DFT results

At the r2SCAN+rVV10//rev-vdW-DF2 level, Ti(NH)Br3* + H* -> Ti(NH)Br2* + HBr* on N/Ti-terminated TiN (100) (remark: the same calculation in rev-vdW-DF2 missed its lab check; freeing the products takes more than this barrier; a reactant or product has no intact minimum) shows an activation energy relative to the separately adsorbed reactants of 2.15 eV.
According to r2SCAN+rVV10//rev-vdW-DF2, the reaction Ru(PhEt)(chd)* + O* → Ru(chd)* + cyclo[C(CH2CH3)(O)CHCHCHCHCH]* on Ru(0001) precovered with 7.5 O per nm² (1.59 nm² cell, PhEt: ethylbenzene, chd: 1,3-cyclohexadiene) (remark: the same calculation in rev-vdW-DF2 missed its lab check on clean surfaces' barriers; only an estimate, as no saddle converged) has an activation energy relative to the separately adsorbed reactants of 2.36 eV.
At the rev-vdW-DF2 level, the reaction hfac* + CH3CH2OH* → Hhfac* + CH3CH2O* on Ir(111) (Hhfac: hexafluoroacetylacetone (enol), hfac: hexafluoroacetylacetonate) (remark: this method missed its lab check; a lower minimum lies just before the saddle; the top lies below the separated reactants or products) shows an activation energy relative to the separately adsorbed reactants of -0.01 eV.
At the rev-vdW-DF2 level, the reaction Rh(cod)(Cp)* + O* → Rh(Cp)* + cyclo[CH(O)CH2CH2CHCHCH2CH2CH]* on Rh(111) (cod: 1,5-cyclooctadiene) (remark: this method missed its lab check; the path may rise further; only an estimate, as no saddle converged) shows an activation energy relative to the separately adsorbed reactants of 1.16 eV.